crystal	symmetry	case	functional	remark	result
BaMg₂AuZn (100) surface	I4mm, #107	6.7 Å thick film	DFT-PBEsol	doubtful	N(E) within ~0.2 eV of E_F 0.691 states/eV per atom
Al₄Nb₃C₆	R3̄m, #166	neutral vacancy on the C sublattice (next to 3 Al and 3 Nb), 52-atom cell, μ_i = μ_i(pure element)	DFT-r2SCAN	-	defect formation energy 1.11 eV